crystal & symmetry & case & theory & remark & result \\
\hline
cubic Si & Fd-3m, #227 & Co on Si's site at the Lomer edge dislocation, Burgers vector 1/2⟨110⟩, line along ⟨110⟩, glide plane (001), core structure: 5/7 ring, one defect per 15.4 Å of line & DFT (r2SCAN) & this method missed its lab check; may be much too strong, as the cell's other dislocations add to the shear; the crystal between the cell's cores is strongly sheared & defect–dislocation binding energy for q = -1, positive for attraction 0.98 eV \\
hexagonal SiC & P6$_{3}$mc, #186 & Ga on Si's site at the threading edge (a-type) dislocation, polytype 4H, 1/3⟨11-20⟩(1-100) slip system, ξ = [0001], minimum-energy core among those found, linear defect density of 1 per 10.1 Å & DFT (r2SCAN) & this method missed its lab check in Si; may not be converged with the cell's size; a better reconstructed core would probably bind less & defect–dislocation binding energy for q = -1, positive for attraction 1.43 eV; defect–dislocation binding energy for q = 0, positive for attraction 2.37 eV \\